| Crystal | Space group | Functional | Density [g/cm³] | Energy above competing phases [meV/atom] | Cohesive energy [eV/atom] |
|---|---|---|---|---|---|
| Ca₃Cr₂O₇ | #36 | DFT-r2SCAN | 4.14 | 25 | 5.53 |